Computed values

HSE06 hybrid DFT predicts that Ag2Ga (P-62m) has a density of states within about 0.4 eV of the Fermi level of 0.289 states/eV per atom.

mBEEF gives the (110) surface of VNi2Al (Fm-3m) (10.1 Å film) a work function of 4.68 eV.

DFT-LDA gives CdSnSCl₂ (No. 63) a volume of 23.2 Å³/atom.

HSE06+D3 gives a 2D form of SnZrHfS$_6$ (R3) (number of layers: 1) a calculated band gap of 1.62 eV.

r2SCAN meta-GGA gives Ta$_\text{Pt}$ in pyrite PtN$_2$ (1 out of 8) a substitution energy of -0.52 eV.

PBEsol0 predicts that FeLiCsS$_2$ (Cmme) has a net spin moment of the cell of 24 μB and a largest spin moment on one atom of 3.509 μB.

HSE06 hybrid DFT predicts that Si substituting for Al in Ni2AlO4 (I41/amd) (1 in 4) has a spin polarisation near the Fermi level of 99.98 % and a net spin moment of the cell of 13 μB.

r2SCAN+rVV10 gives Ga$_\text{Ge}$ in Fe$_3$Ge (Pm-3m) (1 out of 8) a density of states within about 0.4 eV of the Fermi level of 0.459 states/eV per atom, a spin polarisation near the Fermi level of -2.39 %, a net spin moment of the cell of 61.39 μB and a largest spin moment on one atom of 2.704 μB.

r2SCAN meta-GGA gives Ga$_3$PtBa (C2/c) a lattice constant a of 6.517 Å, a lattice constant b of 10.60 Å and a lattice constant c of 6.265 Å.

r2SCAN+SOC gives Sn$_2$In$_3$Ag$_2$ (110) (C2/m) (thickness t = 8.4 Å) a work function of 4.07 eV.

r2SCAN0 predicts that v$_\text{Se}^{×}$ (site 1 of 3) in Mo$_4$S$_2$Se$_3$Te$_3$ (P1) (calculated in a cell of 24 atoms) has a calculated widest gap near the Fermi level of 1.122 eV and a calculated gap between filled and empty levels of 1.122 eV.

r2SCAN meta-GGA gives V2Mo3 (R-3m) a calculated band gap of 0.00 eV.